Computed values

With vdW-DF-C09, we obtain for HfW4Se10 [P-3m1] (remark: doubtful: it includes the strain energy of another functional's geometry) an energy of formation of -0.42 eV/atom.